First-principles data

Q: What does optB88-vdW//rev-vdW-DF2 give for the reaction SiH₄* → SiH₃* + H* on Si-terminated PtSi(011) (axes b < a < c) precovered with 6.3 Cl per nm² (A = 1.58 nm²) (remark: not checked against measurements; the surface itself rearranges)?
A: The ΔE of reaction with adsorbates at infinite separation is -0.08 eV.

Q: What does TASK on r2SCAN+rVV10 geometries give for γ-InSe (R3m) with Br on 2% of the Se sites (3.4×10²⁰ cm⁻³) (bulk layered crystal, periodic array of neutral dopants, site beside 3 In (in its layer's upper half, along z), at the undoped r2SCAN+rVV10 lattice, site symmetry 3m, no spin-orbit coupling) (remark: not checked against measurements; another form is close in energy, and other methods may prefer it)?
A: The number of free electrons per dopant atom is 1.

Q: What does CCSD(T)//ωB97X-D3(BJ) give for the gas-phase ion-pair formation e⁻ + ZrCl2(OiPr) → ZrCl2⁻ + OiPr⁺ (rearranged) + e⁻ (remark: not checked against measurements)?
A: The thermochemical onset at 0 K is 9.61 eV.

Q: What does r2SCAN+rVV10 give for a gain peak (mostly the antisymmetric Si-O stretch of O bonded to two Si) in the infrared difference spectrum (after less before, reacting groups only, field normal to the surface, 20 cm-1 line width) of the step O-H* + Si(nPr)(OMe)3 → O-Si(OMe)3* + C3H8 on α-cristobalite SiO₂(101) surface with 4.9 single silanol groups per nm² (simulation cell of 1.6 nm²) (remark: not checked against measurements; the product may have lower forms)?
A: The increase in infrared intensity per cell (equivalent single line of the same height) is 240 km/mol.

Task: estimate the LAK ΔSCF on r2SCAN geometries result for the metal atom (of those within 4 Å) whose 1s level changes most at interstitial H (charge +1) in amorphous indium gallium oxide with an atomic In:Ga ratio of 1:2 (remark: not checked against measurements; a learned potential made the glass; without the cell's charged background, about 0.2 eV higher per unit of positive charge; some sites aren't minima in HSE06; some sites include a lasting rearrangement of the glass).
Answer: mean shift in In 3d core-electron binding energy (ΔCEBE) across 11 sites where the atom is indium, measured from that element's average in the defect-free film 0.11 eV, In 3d CLS (min. of 11 In sites, site BE minus average In BE in the defect-free film) -0.22 eV, In 3d core-level binding energy shift relative to the In average in the defect-free film (maximum over 11 sites where the atom is In) 0.56 eV, mean In 3d core-level binding-energy shift over the 3 sites bonded to 5 O (relative to the In mean in the defect-free film) 0.24 eV and mean In 3d core-level binding-energy shift over the 7 sites bonded to 6 O (relative to the In mean in the defect-free film) 0.01 eV

Task: estimate the rev-vdW-DF2 on r2SCAN+rVV10 geometries result for the reaction Ga-O + HCl → Ga-Cl + H-O of one molecule with one Ga-O bond in amorphous Ga2O3 (at one 2.01 Å bond picked as typical, with the attacked Ga bonded to 6 O, and the leaving O to 3 Ga at angles of 107° and 131° to the bond) (remark: the same calculation in r2SCAN+rVV10 missed its lab check on reaction energies; a learned potential made the glass; other bonds change too; the search is unsure in glasses with a metal; the molecule falls apart with no barrier).
Answer: energy change on reaction, starting from the free gas and the gas-free glass (negative when favoured) 1.10 eV

Q: What does ωB97M-V/SMD//B3LYP-D4 with no outer waters give for aqueous-phase [RuO₂(C₆H₆O₇)(H₂O)] (trigonal bipyramidal, triplet, ligand bound by 1 alcohol O and 1 carboxyl O, protonated at carboxyl O ×2; ligand, in any protonation state: citrate)?
A: The intrinsic atomic orbital (IAO) charge of the Ru atom is 1.76 e, the intrinsic atomic orbital (IAO) charge of the citrato ligand is -0.96 e, the mean intrinsic atomic orbital (IAO) charge per oxo group is -0.51 e, the IAO charge on the water ligand is 0.22 e, the most positive H atomic charge (IAO) is 0.454 e and the spin population on Ru is 0.88.

Q: What does PBEsol ΔSCF on r2SCAN+rVV10 geometries give for a C atom (in C4F5; bonded to 2 F and C; C-F 1.32 to 1.33 Å, C-C 1.34 Å) of reacted hexafluorobutadiene (split into C4F5 (on O) and F (on Hf)) on aminated monoclinic HfO₂(001) slab with 3.8 NH₂ and 3.8 OH per nm², both in bridge sites (0.95 nm⁻² coverage) (remark: its lab check passed, but had no case like this; the surface is metastable, as it has a lower form; other products may be lower)?
A: The C 1s core ionization energy (relative to the vacuum level of the surface with no adsorbate, calibrated using one experimental peak) is 293.12 eV.

Task: estimate the rev-vdW-DF2 result for subsurface interstitial C under the ferromagnetic Ni(111) surface (2.1 C atoms/nm², most stable site up to 2.15 Å deep) (remark: this method missed its lab check on pure metals).
Answer: carbon absorption energy from CH₄ gas with release of 2 H₂ to the gas phase (positive = endothermic) 1.45 eV and energy difference ΔE with respect to C at the surface adsorption site -0.56 eV

Task: estimate the r2SCAN on HSE06 geometries result for an Y-for-Zr substitution in HfZrO₄ (Pc, #7) (polar orthorhombic phase, Hf and Zr in alternate (001) planes, charge 0, spin 1/2, about C1 symmetry, nucleus: Hf with 7 O at 2.05 to 2.21 Å, 2.16 Å from the atom with the most spin) (remark: a lower, rearranged state exists).
Answer: spin-up minus spin-down electron count in the atom's Voronoi cell -0.016 electrons

Task: estimate the DFT (r2SCAN) result for Zn2SnO4 (P4122) with Ta on 6.25% of the Sn sites (7.7×10²⁰ cm⁻³) (periodic array of neutral dopants, at the undoped r2SCAN lattice, no spin-orbit coupling) (remark: not checked against measurements).
Answer: center of gravity of the tantalum d level in the conduction band referenced to the valence band maximum 4.16 eV, onset of the Ta d band within the conduction band, measured from the valence band top 3.85 eV, Ta d-level top in the CB (relative to VBM) 4.51 eV, Ta d-level occupancy (level in the CB) 0.0 % and Ta contribution to the Ta d-derived level in the conduction band 59 %

Task: estimate the ωB97M-V/SMD//B3LYP-D4 result for the sixth intermediate in the aqueous cleavage of the Si-N bond of Si(OSiH3)2(NH2)-NHSiH3 (a cluster model of silicon oxynitride) by HF with H3PO4 (3 further explicit waters, etchant at 1 mol/L, its parts already together, associative path; at this point: adduct).
Answer: Wiberg index of the scissile Si–N bond to the leaving group 0.45, IAO atomic charge at the Si centre 1.82 e, IAO partial charge of the leaving nitrogen atom -0.92 e and Wiberg bond order of the new Si–F bond 0.50

Task: estimate the ωB97M-V//ωB97X-D3(BJ) result for the protolytic cleavage of a ligand from NbBr₅ by HN(CH₃)₂ yielding Nb(N(CH₃)₂)Br₄ and HBr in the gas phase (remark: this method missed its lab check on transition metals' reaction enthalpies).
Answer: ΔH of reaction at 298 K -15.4 kJ/mol, Gibbs free energy of reaction at 100 °C and 1 bar -12.4 kJ/mol, Gibbs free energy of reaction at 200 °C and 1 bar -11.4 kJ/mol, Gibbs free energy of reaction at 300 °C and 1 bar -10.6 kJ/mol and Gibbs free energy of reaction at 400 °C and 1 bar -9.9 kJ/mol

Task: estimate the harmonic transition-state theory on optB88-vdW//rev-vdW-DF2 result for C–SiCl bond scission in cyclo[CH(SiCl)CHCHCHCH]* giving (Cp)* + SiCl* on Mo/Si-terminated tetragonal MoSi₂(110) (remark: the same calculation in rev-vdW-DF2 missed its lab check on barriers).
Answer: log10 of the forward rate constant in s⁻¹ at 200 °C 5.3, log10 of the forward rate constant in s⁻¹ at 300 °C 6.8, log10 of the forward rate constant in s⁻¹ at 400 °C 7.8 and 300 °C reverse rate constant per site at unit coverages, log10(k/s⁻¹) 8.7

Task: estimate the harmonic transition-state theory on r2SCAN+rVV10//rev-vdW-DF2 result for the Ni(CO)₄* → Ni(CO)₃* + CO* step on a mixed Ni/Si-terminated NiSi(111) slab carrying 2.6 co-adsorbed N(CH₃)₂ per nm² (A = 1.16 nm²) (remark: the same calculation in rev-vdW-DF2 missed its lab check on clean surfaces' barriers; the layer rearranges into a higher form than its reference, and a lower one may exist; any barrier to entering the layer is left out; may be too fast, as any rise to the separated fragments isn't counted).
Answer: log10 of the unblocked reaction probability per gas-surface encounter at 300 °C (no blocking by the layer) -3.9

Task: estimate the DD-PBE0 on HSE06 geometries result for the P-vacancy pair (P_Si–V_O) in zircon-type ZrSiO₄ (charge 0, spin 1/2, about Cs symmetry, nucleus: Zr with 7 O at 2.15 to 2.29 Å, with the most spin) (remark: not checked against measurements).
Answer: quadrupolar coupling constant of ⁹¹Zr 14.8 MHz

Task: estimate the rev-vdW-DF2 result for CH3NH adsorbed on Al-terminated Ni2Al3(10-11).
Answer: q_Bader(ads) -0.88 e, adsorbate-induced work function change, one adsorbate per 1.21 nm² -0.32 eV and largest harmonic frequency of the adsorbed species 3304 cm⁻¹

Task: estimate the TASK result for O_i near the o-Hf₀.₅Zr₀.₅O₂(100)/a-SiO₂ interface (0.4 Å into the orthorhombic Hf0.5Zr0.5O2 from interface 1, bonded to 1 Hf + 2 O at charge +2, bonded to 1 Hf + 1 Si + 1 Zr at charge -2) (remark: one site in one model; a metastable level in HSE06; the defect moves or rebonds away from this site; the same calculation in HSE06 missed its lab check).
Answer: ε(+2/0) − E_VBM (orthorhombic Hf₀.₅Zr₀.₅O₂) 0.46 eV, ε(0/-1) − E_VBM (orthorhombic Hf₀.₅Zr₀.₅O₂) 1.68 eV and ε(-1/-2) − E_VBM (orthorhombic Hf₀.₅Zr₀.₅O₂) 0.60 eV

Task: estimate the PW6B95-D3(BJ)//ωB97X-D3(BJ) result for the encounter complex for gas-phase conversion of Ta(CH₃)₂Cl₃ and Al(CH₃)₃ into Ta(CH₃)₃Cl₂ and Al(CH₃)₂Cl by ligand exchange (singlet state) (remark: not checked against measurements).
Answer: enthalpy relative to the separated reactants at 298 K -32.5 kJ/mol

Q: What does transition-state theory with Eckart tunneling on CCSD(T)//ωB97X-D3(BJ) give for SiH(CH₃)₂(OH) + H₂O → SiH(CH₃)(OH)₂ + CH₄ (gas-phase protonolysis) (remark: the same calculation in ωB97M-V missed its lab check on rates)?
A: The log₁₀ of the rate coefficient in cm³ molecule⁻¹ s⁻¹ at 100 °C in the high-pressure limit is -38.4, the log₁₀ of the rate coefficient in cm³ molecule⁻¹ s⁻¹ at 200 °C in the high-pressure limit is -33.5, the log₁₀ of the rate coefficient in cm³ molecule⁻¹ s⁻¹ at 300 °C in the high-pressure limit is -30.2 and the log₁₀ of the rate coefficient in cm³ molecule⁻¹ s⁻¹ at 400 °C in the high-pressure limit is -27.9.

Q: What does CCSD(T) with measured sublimation enthalpies give for the reaction Cu(hfac)(vtms)(g) + 1/2 H2(g) → Cu(s) + Hhfac(g) + vtms(g) (Hhfac: hexafluoroacetylacetone (enol), hfac: hexafluoroacetylacetonate, vtms: vinyltrimethylsilane, SiC5H12)?
A: The change in enthalpy on reaction, ΔH, at 298 K is 0.43 eV.

Task: estimate the HSE06-D3(BJ)//r2SCAN+rVV10 with a ωB97M-V cluster correction result for the etch step (*Ge)2(*GeF)SiF + F(g) → (*Ge)(*GeF)SiF2 + *Ge• (F• breaking the Si-Ge back bond, from the Si side; Ge in place of three of the site's Si neighbours) on silicon (100)-(2×1) with a single fluorine on each dimer atom (cell area 1.18 nm²) (remark: not checked against measurements; its electronic state is in doubt).
Answer: E(product) − E(separated reactants) -3.81 eV

Q: What does LAK on r2SCAN geometries give for a Ga atom (bonded to 4 O; 3.79 Å from the defect) at interstitial H (charge -1; as H on metal; nearest metals In at 1.8 Å, In at 3.0 Å, Ga at 3.1 Å, Ga at 3.2 Å and Ga at 3.2 Å) in amorphous In-Ga-Zn-O (In:Ga:Zn = 1:4:1) (remark: such values missed their lab check; a learned potential made the glass; usually not the lowest form at this charge; includes a lasting rearrangement of the glass; the sign means little, as η is near 1)?
A: The gallium-71 quadrupolar coupling C_Q is 19.5 MHz.

Task: estimate the hybrid DFT (HSE06) result for an O vacancy plus H close to the interface between monoclinic-phase HfO₂(001) and amorphous SiO₂ (located in the monoclinic-phase HfO₂, 0.5 Å off interface #2) (remark: one site in one model; not checked against measurements).
Answer: energy required to remove the H atom to a free neutral atom at fixed defect charge 0 2.15 eV, energy required to remove the H atom to a free neutral atom at fixed defect charge -1 3.43 eV and binding energy (positive if bound) relative to a free H atom (Fermi level at the CBM of monoclinic HfO2) 3.43 eV

Task: estimate the hybrid DFT (HSE06) result for Al on Si's site near the interface of SiO2 on the polar faces of 4H-SiC (1.4 Å into the 4H-SiC from interface 2, the C face, (000-1), of 4H-SiC against SiO2, at a site bonded to 4 C, Fermi level at the VBM of 4H-SiC, against fcc Al and Si) (remark: one site in one model; a hybrid's energy for a metal is a doubtful reference; not checked against measurements).
Answer: defect formation energy in charge state 0 1.77 eV and defect formation energy in charge state -1 2.67 eV

Task: estimate the DFT (r2SCAN) result for the H-N pair (Hᵢ–Nᵢ) in wurtzite AlN (charge state +1, C1 symmetry).
Answer: d(H–N) at the defect 1.032 angstrom, H...N separation between the hydrogen of the defect and the closest acceptor it points towards 2.052 angstrom and net integrated spin magnetization 1 Bohr magnetons

Task: estimate the r2SCAN on r2SCAN+rVV10 geometries result for a surface Ge atom (bonded to 3 Ge, and to Cl of the adsorbate; 1.7 Å below the adsorbate-free surface's top heavy atom) beside reacted Cl2 (split into Cl (on Ge) and Cl (with no bond to the surface)) on Ge(100)-(2×1), with one OH and one H on each dimer, and every OH on the same side of the row (coverage 0.78 per nm²) (remark: other products may be lower).
Answer: Bader effective charge of germanium in the ground state 0.44 e and net Bader charge of the core-ionized germanium atom, core-hole charge included 0.19 e

Q: What does HSE06 on r2SCAN geometries give for the recoil ejection of In from the surface of bare bixbyite In2O3(111) (In knocked outward at 0° to the surface normal, starting 0.87 Å below the highest atom, 5 In-O bonds to the substrate, 1.78 nm² supercell at 0 K) (remark: not checked against measurements)?
A: The E_removal (neutral In to infinite separation, unrelaxed) is 11.83 eV.

Q: What does r2SCAN-D4/SMD//B3LYP-D4 give for the aqueous cleavage of the Si-O bond of SiF-O at a corner of the prism Si6O9, on the edge between its two triangles, whose other corners bear H (a cluster model of SiO2) by F⁻ (3 additional explicit water molecules, 1 M etchant, associative mechanism) (remark: this method missed its lab check)?
A: The Gibbs free energy barrier at 25 °C (largest rise from the reactants or any preceding minimum) is 39.6 kJ/mol and the log10 of the pseudo-first-order Eyring rate constant per bond in s⁻¹ at 25 °C and 1 mol/L etchant is 5.9.

Task: estimate the PBEsol ΔSCF on r2SCAN+rVV10 geometries result for a Ta atom (bonded to 4 N, and to Ru of the surface) of intact adsorbed Ta(NtBu)(NEt2)3 on pristine Ru(0001) (0.63 nm⁻² coverage) (remark: not checked against measurements; less sure for a transition metal in a compound).
Answer: core-level Ta 4f7/2 binding-energy shift (relative to Ta bonded to 4 N in gaseous Ta(NtBu)(NEt2)3, after adding the adsorbate-free surface's work function) -0.04 eV

Task: estimate the DD-r2SCAN result for a Cu-for-B substitution in cubic BAs (most stable geometry for each charge state) (remark: not checked against measurements).
Answer: (-/2-) thermodynamic transition level above the valence band edge 1.02 eV, d(E_T − E_V)/dp, -1/-2 level 1 meV/GPa and ∂(E_CBM − ε(-1/-2))/∂P -7 meV/GPa

Task: estimate the ωB97M-V//ωB97X-D3(BJ) result for gaseous W(CH3CH2O)Cl4.
Answer: ground-state spin degeneracy 2S+1 2